DFT results

ordered InSb0.5As0.5 in I-42d by PET-OMAD-S (machine-learned potential) → Tr(κ_L)/3 at 300 K 9.613 W/(m·K), lattice thermal conductivity perpendicular to the c axis at 300 K 9.743 W/(m·K), c-axis κ_lat at 300 K 9.353 W/(m·K), lattice thermal conductivity (κ_xx + κ_yy + κ_zz)/3 at 300 K with one isotope per element 9.631 W/(m·K)